compound & system & functional & remark & shortest lattice parameter of the pseudocubic cell [angstrom] & intermediate edge length of the pseudocubic cell [angstrom] & long-axis lattice parameter of the pseudocubic cell [angstrom] \\
\hline
lanthanum and niobium co-doped ZrO$_{2}$, antipolar orthorhombic phase (Pbca), at 6.25% and 6.25% of cation sites, respectively & polar-phase (001) in-plane lattice, ε$_{∥}$ = +2%, this phase in its lowest-energy epitaxial orientation, single quasirandom Zr$_{28}$La$_{2}$Nb$_{2}$O$_{64}$ supercell & r2SCAN meta-GGA & not checked against measurements & 4.994 & 5.211 & 5.418 \\
Hf$_{0.5}$Zr$_{0.5}$O$_{2}$ (tetragonal, P42/nmc) with 6.25% of the anions replaced by Se & zero external stress, random alloy modelled by one Hf$_{16}$Zr$_{16}$O$_{60}$Se$_{4}$ SQS & r²SCAN+rVV10 & not checked against measurements; the tetragonal cell is distorted, and is tetragonal only on average & 5.148 & 5.187 & 5.367 \\
O-deficient, Lu-doped monoclinic HfO$_{2}$ (P21/c), 6.25% of cation sites holding Lu and 1.56% of O sites empty for charge neutrality & polar-phase (001) in-plane lattice, ε$_{∥}$ = -2%, this phase in its lowest-energy epitaxial orientation, single quasirandom Hf$_{30}$Lu$_{2}$O$_{63}$ supercell & DFT-LDA & not checked against measurements & 4.888 & 5.085 & 5.311 \\
gadolinium-doped HfO$_{2}$ in the polar Pca2_1 phase, Gd on 12.5% of cation sites with compensating V_O on 3.12% of O sites & polar-phase (111) in-plane lattice, ε$_{∥}$ = 0%, this phase in its lowest-energy epitaxial orientation, single quasirandom Hf$_{28}$Gd$_{4}$O$_{62}$ supercell & r2SCAN meta-GGA & not checked against measurements & 5.087 & 5.138 & 5.266 \\